Simulation summary

substitutional Cl at the O site in a-InGaZnO with In:Ga:Zn = 2:1:2, host O site with Zn/Ga/In/In neighbours originally at 1.88/2.07/2.16/2.34 Å, EF at CB minimum, w.r.t. ½Cl2 and ½O2
functional: DD-PBE0
remark: a learned potential made the glass; not checked against measurements; one site in one model; includes a lasting rearrangement of the glass
formation energy of the defect in the +1 charge state: 2.18 eV

single C atom on NiSi(111) (Ni/Si termination) with 8.6 preadsorbed CO per nm², supercell area of 1.16 nm²
functional: r2SCAN+rVV10//rev-vdW-DF2
remark: the same calculation in rev-vdW-DF2 missed its lab check on clean surfaces; the surface itself rearranges
ΔE_form (ref. CH4(g) and H2(g)): 2.30 eV
ΔE_ads relative to the clean surface (positive = weaker adsorption): 0.37 eV

H_i near the interfaces of the ZrO2/SiO2/Si(001) stack, 0.7 Å into the amorphous SiO2 from interface 2, the first interface of SiO2 with ZrO2, bonded to 1 O at charge +1, bonded to 2 Zr at charge -1, Fermi level at the VBM of Si, against H2 molecules
functional: r2SCAN meta-GGA
remark: one site in one model; not checked against measurements
formation energy, charge state +1: 0.04 eV

amorphous indium gallium zinc oxide (In:Ga:Zn = 5:1:6 in atomic ratio) with interstitial chlorine, at a site where it rests at charge -1 as a chloride ion, with Cl bonded to Zn at 2.45 Å, Zn at 2.53 Å, In at 2.63 Å, In at 2.75 Å, Fermi level at the conduction band minimum, against ½Cl2
functional: HSE06 (relaxed in HSE06)
remark: a learned potential made the glass; not checked against measurements; one site in one model
formation energy of the defect in the -1 charge state: -0.09 eV

O_i near the a-Al2O3/a-InGaZnO4 interface, depth of 0.9 Å in amorphous Al2O3 from interface 2, 2 O neighbor(s) in charge state +2, 3 Al neighbor(s) in charge state -2, EF = E_VBM of a-InGaZnO4, referenced to molecular O2
functional: HSE06 hybrid DFT
remark: one site in one model; not checked against measurements
formation energy, charge state -1: 3.61 eV
formation energy, charge state -2: 5.43 eV

ScCp adsorbed on Al/Sc-terminated Al3Sc(111) precovered with 6.9 Sc per nm², supercell area of 1.16 nm²
functional: optB88-vdW//rev-vdW-DF2
remark: the same calculation in rev-vdW-DF2 missed its lab check on clean surfaces
E_form (ref. Sc(s), CH4(g), H2(g)): 2.78 eV
ΔE_ads relative to the clean surface (positive = weaker adsorption): -0.74 eV

O_i near the a-HfO2/a-InGaZnO4 interface, 3.2 Å into the amorphous HfO2 from interface 2, bonded to 1 Hf + 1 O at charge +2, bonded to 1 Ga + 2 In + 1 Zn at charge -2, Fermi level at the VBM of amorphous InGaZnO4, against O2 molecules
functional: r2SCAN meta-GGA
remark: one site in one model; the defect moves or rebonds away from this site; its depth differs with its charge; not checked against measurements
formation energy, charge state -1: 2.17 eV

adsorbed atomic H on Si-terminated CoSi2(111) precovered with 5.4 × 10¹⁴ N atoms/cm², supercell area of 1.12 nm²
functional: r2SCAN+rVV10//rev-vdW-DF2
remark: the same calculation in rev-vdW-DF2 missed its lab check on clean surfaces; the surface itself rearranges; the layer rearranges into a lower form than its reference; may include a further rebuilding of the surface; the layer is metastable
formation energy w.r.t. H2 gas: -0.38 eV
ΔE_ads relative to the clean surface (positive = weaker adsorption): 0.12 eV

HCOO adsorbed on Mo(110) precovered with 1.1 PhMe per nm², supercell area of 1.75 nm²
functional: r2SCAN+rVV10//rev-vdW-DF2
remark: the same calculation in rev-vdW-DF2 missed its lab check on clean surfaces
E_form (ref. H2O(g), CH4(g), H2(g)): -0.17 eV

RhCl adsorbed on Rh(211) already carrying 3.7 P adatoms per square nanometre, supercell area of 1.07 nm²
functional: RPBE//rev-vdW-DF2
remark: the same calculation in rev-vdW-DF2 missed its lab check on clean surfaces
E_form (ref. Rh(s), HCl(g), H2(g)): -0.31 eV
ΔE_ads relative to the clean surface (positive = weaker adsorption): 0.46 eV

Al(Me-amd)Cl adsorbed on Al-terminated Ni2Al3(10-11), Me-amd: N,N'-dimethylacetamidinate
functional: RPBE//rev-vdW-DF2
remark: the same calculation in rev-vdW-DF2 missed its lab check
formation energy referenced to solid Al and gas-phase CH4, NH3, HCl and H2: 2.34 eV

O_i near the a-HfO2/a-In2O3 interface, 6.9 Å from interface 1 in a-In2O3, bonded to 2 O for q = +2 and to 4 In for q = -2, EF at the VBM of a-In2O3, relative to O2 molecules
functional: HSE06 hybrid DFT
remark: one site in one model; its depth differs with its charge; not checked against measurements
formation energy, charge state +2: -2.04 eV
formation energy, charge state +1: -0.57 eV
formation energy, charge state -1: 3.33 eV
formation energy, charge state -2: 4.53 eV

interstitial H near the Si3N4/Si(001) interface, interface 1, depth 0.4 Å (a-Si3N4), coordinated by 1 N at charge +1 and by 1 Si at charge -1, EF = Si VBM, H2 reference molecules
functional: HSE06 hybrid DFT
remark: one site in one model; not checked against measurements
formation energy, charge state -1: 1.68 eV

O at an interstitial site in amorphous In-Ga oxide (In:Ga = 1:1 at. ratio), at a site where it sits at charge 0 as a peroxide ion, one O bonded to In at 2.26, 2.31 and 2.41 Å, the other O to In at 2.16 and 2.30 Å, EF at the CBM, referenced to ½O2
functional: HSE06 (relaxed in HSE06)
remark: a learned potential made the glass; not checked against measurements, and a related check on crystals missed; one site in one model; a lower form of another sort isn't counted
formation energy of the defect in the -1 charge state: 0.39 eV

gallium on the arsenic site near the Al2O3/In0.5Ga0.5As(110) interface, 9.1 Å into the In0.5Ga0.5As from interface 2, the lower (110) face of In0.5Ga0.5As against Al2O3, at a site bonded to 2 Ga + 2 In, Fermi level at the VBM of In0.5Ga0.5As, against α-Ga and grey As
functional: HSE06 hybrid DFT
remark: one site in one model; a hybrid's energy for a metal is a doubtful reference; not checked against measurements
formation energy, charge state +2: 2.62 eV
formation energy, charge state +1: 2.39 eV
formation energy, charge state 0: 2.31 eV
formation energy, charge state -1: 2.75 eV
formation energy, charge state -2: 3.27 eV

Zr(cyclo[CCHCHCHCH])(N(CH3)2)3 adsorbed on Al-terminated D023-ZrAl3(110)
functional: RPBE//rev-vdW-DF2
remark: the same calculation in rev-vdW-DF2 missed its lab check
ΔEf [Zr(s), CH4(g), NH3(g), H2(g) reference]: 11.69 eV